{"formula": "step MoCl4* + B* → MoCl3* + BCl* on Mo(110) with a preadsorbed B coverage of 23.2 nm⁻²", "case": "surface cell area 1.12 nm²", "xc": "harmonic transition-state theory on RPBE//rev-vdW-DF2", "remark": "an adsorbed state may be short-lived; the barrier may be too high, as the path starts above the reactants' lowest state; may be too fast, as any rise to the separated fragments isn't counted", "log10 of the forward reaction rate per site in s⁻¹ at unit coverages and 200 °C": 3.0, "log10 of the forward reaction rate per site in s⁻¹ at unit coverages and 300 °C": 4.8, "log10 of the forward reaction rate per site in s⁻¹ at unit coverages and 400 °C": 6.1}
{"formula": "GeH4 on clean Pt(111)", "case": "coverage 0.94 per nm², reacted: split into GeH (on Pt) and 3 × H (on Pt), 3 Ge-H bonds opened", "xc": "rev-vdW-DF2", "remark": "the same calculation in r2SCAN+rVV10 missed its lab check", "reactive adsorption energy from the gas (negative if exothermic) [eV]": -3.27}